Computed values

DD-RSH-CAM run on 1T-hafnium disulfide, substitutional erbium on the hafnium site (Er_Hf) (remark: this method missed its lab check) finished: most positive stable charge = 0.00 e, lowest stable charge state q = -1 e
DD-RSH-CAM run on luzonite AlAs₄Ga₃ (P4̄3m), substitutional platinum on the aluminum site (Pt_Al), an ordered alloy (remark: a charge may not be stable) finished: most positive stable charge = 2 e
DD-RSH-CAM run on AlInP₂ (P4̄m2), substitutional manganese on the aluminum site (Mn_Al) (remark: this method missed its lab check) finished: most positive stable charge = 0.00 e, lowest stable charge state q = -1 e
HSE06 run on rhombohedral YOF (R-3m), P on O's site (remark: a further charge may be stable; not checked against measurements) finished: most positive stable charge = 7 e